Simulation summary

HSE06 predicts that Fe on Al's site in Al4Sb3As (P-43m) (an ordered alloy) has a distance from the Fe atom to its nearest neighbour, As (charge 0) of 2.48 Å, a displacement of the Fe atom from the lattice site (charge 0) of 0.08 Å, a distance from the Fe atom to its nearest neighbour, As (charge -1) of 2.49 Å and a displacement of the Fe atom from the lattice site (charge -1) of 0.10 Å.